trigonal Pt₂Al₃ (P3̄m1)
functional: TPSS
calculated band gap Eg: 0.00 eV

tetragonal ordered Hf₀.₅Zr₀.₅O₂ (P4̄m2), under biaxial strain of +4.5% in the (001) plane
functional: HSE06@PBE
calculated band gap Eg: 5.37 eV

CaCu5-type LaNi₅, under biaxial strain of +0.8% in the (0001) plane
functional: WC
calculated band gap Eg: 0.00 eV
experiment: unstrained LaNi5 (Haucke compound, P6/mmm): band gap = 0 eV (a metal, no gap)

cubic Sr₂TiFeO₆ (Fm3̄m)
functional: HSE
remark: doubtful: the run may have ended in a false, metastable or unconverged electronic or spin state
calculated band gap Eg: 0.00 eV

trigonal AlBN₂ (P3m1)
functional: LAK
calculated band gap Eg: 5.18 eV

MgZnO2 (P3m1)
functional: HSE06+D4
calculated band gap Eg: 3.08 eV
experiment: Mg0.5Zn0.5O (alloy): band gap = 4.5 eV (film)

TaV2ReS8 (P2/m), on the lattice of TaW2ReS8
functional: optB88-vdW
calculated band gap Eg: 0.00 eV

Bi₂InSb₃Se₉, 2D sheet
functional: r2SCAN+rVV10
calculated band gap Eg: 0.95 eV

monoclinic ordered HgS₀.₇₅Se₀.₂₅ (Pm)
functional: GGA-PBEsol
calculated band gap Eg: 0.00 eV

orthorhombic In₂AlAsSb₂ (Imm2), at a pressure of 4.5 GPa
functional: HSE06@PBE
calculated band gap Eg: 0.96 eV

trigonal ordered Cd₀.₅Hg₀.₅Se (P3m1), uniaxial strain ε = -2.4% along [11̄00]
functional: HSE
remark: doubtful: the gap is so narrow that the bands may be crossed or inverted
calculated band gap Eg: 0.06 eV

cubic Ni₄TiGeO₈ (F4̄3m)
functional: HSE
remark: not the ground state
calculated band gap Eg: 3.68 eV

α-Sn₂P₂O₇, under biaxial strain of -0.5% in the (001) plane
functional: HSE06@PBE
calculated band gap Eg: 4.20 eV

monoclinic InGa₅N₆ (Cm), under biaxial strain of +4.5% in the (001) plane
functional: GGA-PBEsol
calculated band gap Eg: 0.80 eV

monoclinic SnO₂ (C2/c)
functional: GW (G0W0 from PBE)
calculated band gap Eg: 2.55 eV
experiment: SnO2 (P42/mnm): band gap = 3.5 eV (approximate)

orthorhombic ordered Ge₀.₅Si₀.₅O₂ (Cmmm), under uniaxial strain of +2% in the [100] direction, other dimensions fixed
functional: revPBE+D3(BJ)
calculated band gap Eg: 2.57 eV